When cristobalite SiO₂ (P4₁2₁2) is calculated with r²SCAN, the formation energy is -3.02 eV/atom. In experiments on SiO2 (P41212), the formation enthalpy is -907.6 kJ/mol (α-cristobalite, 298.15 K).

When Cs₄IBr₃ (Cmmm) is calculated with r2SCAN+rVV10, the formation energy is -1.95 eV/atom.

When Na2CeNp2S6 (C2/m) is calculated with r2SCAN+rVV10, the formation energy is -1.92 eV/atom.

We ran r²SCAN on Y₂LaN₃ (C2/m) and found that its formation energy is -1.77 eV/atom.

We ran r²SCAN on Sm6WO12 (R-3) and found that its formation energy is -3.53 eV/atom. In experiments on Sm6WO12 (phase not stated), the formation enthalpy is -6508.6 kJ/mol.

We ran r²SCAN on Al₂GeS (I4̄2d) and found that its formation energy is -0.51 eV/atom.

When PtFr₄S (P4/mmm) is calculated with r²SCAN, the formation energy is -0.58 eV/atom.

We ran r²SCAN on BaYBS4 (P21/m) and found that its formation energy is -1.79 eV/atom.